First-principles data

According to r2SCAN+SOC, Li2ThAs2 (P-3m1) has an electron effective mass m* of 0.61 mₑ.
At the r²SCAN level, carbon dioxide-III (Cmce) (at 4 GPa) shows an electron effective mass m* of 1.30 mₑ.
According to r2SCAN+D3(BJ)-ATM, C4H3N3 (Pc) (+4.5% uniaxial strain along [001]) (remark: doubtful) has an electron effective mass m* of 3.40 mₑ.
According to HSE06, BaSrAgBi (F-43m) (remark: doubtful: the gap is so narrow that the bands may be inverted) has an electron effective mass m* of 0.13 mₑ.